DFT results

harmonic transition-state theory on RPBE//rev-vdW-DF2 gives the reaction cyclo[CH2CH2CH2CH2CH2]* → cyclo[CH2CH2CH2CH2CH]* + H* on Mo(321) a log10 of the reverse rate constant in s⁻¹ at 300 °C, per site at unit coverages of 0.4 and a log10 of the reactive sticking coefficient at 300 °C of -9.8.